Q: What does r2SCAN give for Ca3Cu4Sn4 in Immm?
A: The rms electron velocity at the Fermi level is 5.00 10⁵ m/s, the a-axis plasma frequency is 4.17 eV, the plasma frequency along the b axis is 3.49 eV and the c-axis plasma frequency is 3.70 eV.

Q: What does Slack's formula on r²SCAN's elastic constants give for chalcopyrite BCuS2?
A: The phonon thermal conductivity at room temperature (Slack model) is 15.96 W/m-K.

Q: What does r2SCAN give for the (21-30) surface of Hf6NiTe2 in P-62m (no spin)?
A: The specific surface energy is 1.5 J/m2.

Q: What does r2SCAN give for KLiTe in No. 129?
A: The density is 3.20 g cm⁻³, the E_hull (compound itself excluded from the hull) is -57 meV/atom and the cohesive energy is 2.83 eV atom⁻¹.

Q: What does r²SCAN, from the Fermi surface give for Sr4GaSn3 in Pmm2?
A: The average plasma frequency is 2.09 eV.

Task: estimate the Boltzmann equation in r²SCAN, with In's mass set to 65.4 result for CuInSe4Zn2 in No. 121 (temperature: 300, grain: 20, mass of: In, mass: 65.4).
Answer: mean phonon thermal conductivity κ_ph for 20 nm grains at room temperature from the Boltzmann transport equation with r2SCAN force constants and an altered mass for one atomic species 2.12 W/m-K

Q: What does r²SCAN+rVV10 give for CaAg3Ge in P4/nmm?
A: The bulk elastic modulus is 74 GPa.

Task: estimate the r2SCAN result for Sc5Se2 in No. 15.
Answer: total magnetic moment per atom 0.0 μB per atom

Task: estimate the Boltzmann equation in r²SCAN result for Sn5Te6 in No. 12 (temperature: 300) (remark: without scattering by electrons; metallic, and in good metals electrons carry most of the heat; the lattice part leaves out scattering by electrons, so may be too high).
Answer: average κ_L (r2SCAN, 300 K) 1.11 W/m-K, lattice thermal conductivity along the least conductive direction at room temperature (BTE, r2SCAN) 0.93 W/m-K and max-to-min anisotropy ratio of the phonon thermal conductivity at room temperature from r²SCAN BTE calculations 1.49

Q: What does HSE06 give for AsBe2P3Si2 in No. 5?
A: The lattice thermal conductivity along the a axis at room temperature from the Boltzmann transport equation with HSE06 is 91.45 W/m-K, the bb component of the lattice thermal conductivity tensor at room temperature (BTE with HSE06 force constants) is 88.00 W/m-K, the lattice part of the thermal conductivity parallel to c at room temperature (Boltzmann transport theory, HSE06 hybrid DFT) is 93.41 W/m-K, the phonon mean free path at which the normalized cumulative κ_L reaches 0.5 (BTE with HSE06, T = 300 K) is 628.9 nm, the isotropic average of κ_l at room temperature in the absence of isotopic disorder (HSE06 Boltzmann transport calculation) is 91.10 W/m-K and the 4ph share of the total scattering rate of heat-carrying phonons at room temperature (HSE06 phonon BTE) is 5.0 %.

Task: estimate the DD-r²SCANH with spin-orbit coupling result for Ge2Sb4Sr3 in No. 14.
Answer: minimum direct energy gap less the fundamental gap with the dielectric-dependent hybrid DD-r²SCANH 0.05 eV

Q: What does r²SCAN+rVV10 give for Se2SrZn in No. 31?
A: The atomic volume is 26 Å^3/atom.

Q: What does r²SCAN+rVV10 give for the (10-14) surface of AuSb3 in R-3m?
A: The work function φ is 4.3 eV.

Q: What does HSE06 give for tin niobate in No. 15?
A: The total magnetic moment per atom is 0.0 μB per atom.

Task: estimate the G0W0 from r²SCAN result for trinickel silicide in No. 221.
Answer: G0W0 electron lifetime at 2 eV 7.2 fs, G0W0 electron inelastic scattering length at 2 eV 6.6 nm, G0W0 electron inelastic scattering length at 5 eV 1.7 nm, G0W0 hole lifetime at 2 eV 2.4 fs and G0W0 hole inelastic mean free path at 2 eV 0.4 nm

Q: What does r²SCAN, with independent particles give for anti-CdI2-type tantalum hemicarbide?
A: The k_film(248 nm) is 2.31 and the real part of the film's complex refractive index at 248 nm is 2.61.